Pt on Ga's site in wurtzite GaN (P63mc) (net spin 3 μB at charge 0 and 2 μB at charge -1) was studied in HSE06 + one-dimensional multiphonon theory (remark: the carrier changes its orbital on the way; from an extrapolated curve; such values missed their lab check badly, and real capture can be far faster), where its electron capture cross section by direct multiphonon emission at 300 K for the defect in charge state 0 equals 2.8e-15 cm², its electron capture cross section by direct multiphonon emission at 150 K for the defect in charge state 0 equals 3.5e-15 cm², its electron capture cross section by direct multiphonon emission at 450 K for the defect in charge state 0 equals 2.3e-15 cm², its nonradiative electron capture coefficient at 300 K, direct multiphonon emission, for a center initially in charge state 0 equals 7.3e-08 cm³/s and its E_a of the electron capture cross section around 300 K, defect initially in charge state 0 equals -0.01 eV.

Within LAK with a full core hole on r2SCAN geometries, an O atom (neighbours Ga at 1.83 Å (which has 4 O), Zn at 1.94 Å (4 O), Ga at 2.07 Å (5 O), In at 2.43 Å (6 O)) in amorphous phase of In-Ga-Zn-O with 1:3:2 cation stoichiometry (sample 4, generated by quenching, no defect introduced, smeared by 1 eV, energy axis anchored to the peak position measured for ZnO) (remark: such values missed their lab check; a learned potential made the glass) is found to have an O K-edge absorption onset at a cross section of 0.25 Mb of 532.48 eV, an O K-edge XAS intensity-weighted average energy (IWAE, 528–548 eV) of 538.54 eV, a X-ray absorption peak energy E_p (O K edge, 1st of 3 peaks) of 534.7 eV, an O K-edge photoabsorption peak location (no. 2 of 3) of 542.7 eV and an energy of the 3rd of 3 peaks in the O K-edge XAS spectrum of 545.2 eV.

A vanadium dopant on an Al site in wurtzite aluminium nitride was studied in DFT-r2SCAN, where its r_min(V–N), charge state q = +1 equals 1.89 Å, its distance of the V atom from the lattice site, charge +1 equals 0.05 Å, its r_min(V–N), charge state q = 0 equals 1.97 Å, its distance of the V atom from the lattice site, charge 0 equals 0.06 Å, its r_min(V–N), charge state q = -1 equals 2.05 Å and its distance of the V atom from the lattice site, charge -1 equals 0.08 Å.

An O atom (of a hydroxyl; neighbours Zn at 2.04 Å (which has 4 O), Zn at 2.18 Å (5 O), In at 2.24 Å (5 O); H at 0.968 Å; 0.97 Å from the defect) at interstitial H (charge -1; as a hydroxyl; nearest metals Zn at 2.5 Å, In at 2.7 Å, Zn at 2.7 Å, Ga at 3.0 Å and Zn at 3.2 Å) in amorphous InGaZnO4 of low density (5.24 g/cm³) was studied in DFT-r2SCAN (remark: such values missed their lab check; a learned potential made the glass; metals trap two of the electrons, and in HSE06 such forms are almost never as stable as charge +1; includes a lasting rearrangement of the glass), where its ¹⁷O QCC (C_Q) equals -6.63 MHz and its electric field gradient asymmetry parameter equals 0.29.

Within RPBE//rev-vdW-DF2, Al(CH₃)₃Cl* → Al(CH₃)₂Cl* + CH₃* on Al/Rh-terminated RhAl(110) (remark: this method puts whole depositions too far uphill; a pose with a barely broken bond is lower) is found to have a ΔE of reaction with adsorbates at infinite separation of -0.73 eV.

Within DFT-HSE06, wurtzite GaN with 8.33% Ca and 8.33% Sn on the cation sublattice (0 GPa, Ga₄₀Ca₄Sn₄N₄₈ quasirandom supercell, single configuration) (remark: the same calculation in r2SCAN+rVV10 missed its lab check) is found to have a basal-plane high-frequency permittivity ε_∞,11, 3 ∥ c of 5.29 and an extraordinary component of the high-frequency dielectric tensor, E ∥ c of 5.42.

Within DFT-r2SCAN, antipolar o-ZrO₂ (Pbca) with 12.5% of cation sites occupied by Al and 12.5% by Nb (0 GPa, Zr₂₄Al₄Nb₄O₆₄ quasirandom supercell, single configuration) (remark: not checked against measurements) is found to have a total energy relative to the ferroelectric orthorhombic phase (Pca21) of 41.6 meV per formula unit.

Pca2₁ ZrO₂ with 6.25% Ce on the cation sites ((111) film with ε_xx = ε_yy = -3% in the film plane, one Zr₃₀Ce₂O₆₄ SQS supercell, homogeneous reversal via space group Pbcm, O atoms traversing the cation planes) was studied in DFT-PBEsol (remark: the same calculation in r2SCAN+rVV10 missed its lab check; real films switch at far lower fields), where its intrinsic E_c from the steepest slope of the path (forward) equals 13.7 MV/cm and its intrinsic coercive field from max. dE/dP along the path, backward switching equals 12.4 MV/cm.

Within DFT-r2SCAN, a Ga atom (with a share of the trapped electrons; neighbours O at 1.82, 1.88 and 1.89 Å; nearest metal Ga at 2.59 Å; 1.58 Å from the defect) at an O vacancy (charge 0; the missing O was bonded to 2 Ga and 1 Zn; nearest metals Ga at 1.4 Å, Ga at 1.6 Å, Zn at 1.7 Å, Zn at 3.3 Å and Zn at 3.4 Å) in a-Ga-Zn-O (cation ratio Ga:Zn = 1:5) (remark: not checked against measurements; a learned potential made the glass; with the core hole its sign may differ) is found to have an initial-state Ga 1s binding energy relative to the average for gallium in the defect-free film of 0.52 eV and a Ga 1s binding energy shift in the initial-state approximation, relative to the same atom without the defect of 0.49 eV.

Within RPBE//rev-vdW-DF2, an adlayer of chd on Ru/Si-terminated CsCl-type RuSi(110) (0.97 nm² cell, chd: 1,3-cyclohexadiene) (remark: not checked against measurements) is found to have a ΔE_ads per adsorbate (mean, 1.0 nm^-2, negative = exothermic) of -0.05 eV, a ΔE_ads per adsorbate (mean, 2.1 nm^-2, negative = exothermic) of 0.30 eV and a ΔE_ads per adsorbate (mean, 3.1 nm^-2, negative = exothermic) of 0.81 eV.

Within one-shot HSE06 on r2SCAN+rVV10 orbitals and geometries, a Pca2_1 Hf₀.₅Zr₀.₅O₂ (001) slab in vacuum (4 cation layers) (polar c axis, alternating Hf and Zr planes, 2 H₂O adsorbed on each surface per 26 Å² cell, surfaces labeled by the as-cut polarization) (remark: not checked against measurements) is found to have an energy of the parent bulk crystal relative to the bulk monoclinic (P21/c) phase of 66.7 meV per cation.

A neutral Al vacancy in Ta2AlC (P63/mmc) (removed Al referred to the pure element) was studied in RPBE on rescaled r2SCAN geometries (remark: not checked against measurements), where its E_form equals 2.71 eV.

Within HSE06-D3(BJ)//r2SCAN+rVV10, the reaction O-H* + GaMe3 → O-GaMe2* + CH4 (first ligand exchange) on hydroxylated wurtzite ZnO(0001) with 5.6×10¹⁴ cm⁻² bridging OH groups (surface cell area 1.08 nm²) (remark: not checked against measurements; the polar slab has an unscreened field) is found to have an energy of reaction between isolated reactants and isolated products of -2.07 eV, an E(adsorbed products) − E(separated reactants), before desorption of -2.21 eV and a desorption energy of the gaseous product of 0.14 eV.

(Ca, Mo)-codoped t-ZrO₂ (P42/nmc) with dopants on 3.12% and 3.12% of cation sites, respectively (0 GPa, Zr₃₀CaMoO₆₄ quasirandom supercell, single configuration) was studied in r2SCAN+rVV10, where its ECN of Ca equals 7.8, its mean bond length at Ca sites equals 2.347 Å, its ECN of Zr equals 6.7, its mean bond length at Zr sites equals 2.153 Å, its ECN of Mo equals 4.0 and its mean bond length at Mo sites equals 1.796 Å.

The etch step (*Si)2(*SiCl)SiCl + HCl(g) → (*Si)(*SiCl)SiCl2 + *SiH (HCl breaking the Si-Si back bond; biaxially strained by -2%) on Si(100)-(2×1), with one Cl on each dimer atom (1.14 nm² cell) was studied in transition-state theory on HSE06-D3(BJ)//r2SCAN+rVV10 (remark: r2SCAN+rVV10 missed its lab check on barriers; a higher saddle may lie on the way; a lower path may exist), where its log base 10 of the number of barrier crossings per second per open site from the gas at 25 °C and 1 Torr equals -26.0, its log base 10 of the number of barrier crossings per second per open site from the gas at 250 °C and 1 Torr equals -13.7, its log base 10 of the number of barrier crossings per second per open site from the gas at 600 °C and 1 Torr equals -7.0, its log10 k (k in s⁻¹, reaction from the adsorbed state, 25 °C) equals -20.0 and its log10 k (k in s⁻¹, reaction from the adsorbed state, 250 °C) equals -6.9.

Within harmonic transition-state theory on rev-vdW-DF2, the dissociation of adsorbed BBB into adsorbed B2 and B on Rh(211) (remark: this method missed its lab check on barriers; the saddle has no imaginary mode on a rigid slab) is found to have a common logarithm of the rate constant of the back reaction in s⁻¹ per site, at 300 °C and unit coverages of 8.3.

gaseous Ga(acac)2 (name: bis(acetylacetonato)gallium) was studied in ωB97M-V//ωB97X-D3(BJ), where its contribution of carbon 2p atomic orbitals to the molecular orbital that loses an electron on vertical ionization equals 69 %, its contribution of oxygen 2p atomic orbitals to the molecular orbital that loses an electron on vertical ionization equals 18 %, its contribution of hydrogen 1s atomic orbitals to the molecular orbital that loses an electron on vertical ionization equals 9 % and its rms radius of the hole orbital for vertical ionization equals 2.0 Å.

Within HSE06 on r2SCAN+rVV10 geometries, a (001) superlattice of rock-salt MgO and BeO (1 and 1 cation planes in turn, stress-free, space group P21) (remark: not checked against measurements; the rock-salt cell is probably only metastable) is found to have a calculated band gap of 6.69 eV.

SrIn₄ intermetallic (C2/m, No. 12) (r²SCAN geometry, b < c < a setting) was studied in r2SCAN + Boltzmann transport with a constant relaxation time (remark: this method missed its lab check on Hall coefficients for a constant mean free path; the mean Hall coefficient's sign depends on the scattering that is assumed; so anisotropic that a polycrystal's value can lie far from the mean), where its orientationally averaged weak-field ordinary Hall coefficient at 295 K equals 3.22 ×10⁻¹⁰ m³/C.

Within r2SCAN ΔSCF, an O atom (neighbours Ga at 1.84 Å (which has 4 O), Ga at 1.91 Å (3 O), Ga at 1.96 Å (5 O); 3.35 Å from the defect) at an O vacancy holding one H (charge -1; as H on metal; the missing O was bonded to 3 Ga; nearest metals Ga at 1.6 Å, Ga at 1.8 Å, Ga at 2.1 Å, Ga at 3.4 Å and Ga at 3.4 Å) in amorphous Ga-Zn oxide (Ga:Zn = 5:1) (remark: not checked against measurements; a learned potential made the glass; metals trap two of the electrons, and in HSE06 such forms are almost never as stable as charge +1; without the cell's charged background, about 0.2 eV higher per unit of positive charge) is found to have an oxygen 1s core-level binding energy minus its mean value in the film without defects of -0.23 eV.

Within CCSD(T) with measured sublimation enthalpies, the reaction Ir(MeCp)(cod)(g) + 9/2 CH3CH(CH3)OH(g) → Ir(s) + 9/2 CH3C(CH3)O(g) + 7 C2H4(g) (cod: 1,5-cyclooctadiene) is found to have a reaction enthalpy ΔH at T = 298 K of 4.87 eV.

an O vacancy in a stack of amorphous Al2O3 between TiN(001) electrodes (3.8 Å from the electrode's outer plane at interface 1, in the amorphous Al2O3, at a site bonded to 3 Al, 8.6×10¹³ per cm²) was studied in DFT-HSE06 (remark: one site in one model), where its minimum Al-Al distance across the vacant site equals 2.70 Å.

CHCHCHC_ads on nickel (111) was studied in r2SCAN+rVV10//rev-vdW-DF2 (remark: the same calculation in rev-vdW-DF2 missed its lab check), where its formation energy ΔE_f with respect to gaseous CH₄ and H₂ equals 4.82 eV.

Within scalar-relativistic CCSD(T), a single gas-phase pair of neutral K and In atoms (lowest state found, E(AB) − E(A) − E(B)) (remark: not checked against measurements) is found to have a pair potential V(r) at r = 1.3 Å of 49.00 eV, a pair potential V(r) at r = 1.4 Å of 34.35 eV, a pair potential V(r) at r = 1.5 Å of 24.20 eV, a pair potential V(r) at r = 1.6 Å of 17.19 eV, a pair potential V(r) at r = 1.8 Å of 8.874 eV and a pair potential V(r) at r = 2 Å of 4.658 eV.